Computed values

When cubic ordered ZnSe$_{0.75}$S$_{0.25}$ (Pm-3m) is calculated with DFT (PBEsol), the lowest optical phonon at the zone centre (negative if imaginary) is -182.9 cm⁻¹.